First-principles data

(11-20)-oriented trigonal AgCl6CsTe surface (space group P312, no. 149), 3.5 Å film | HISS (remark: doubtful: a missing or small moment may come from starting with too little spin, or none) | calculated smallest direct gap 0.574 eV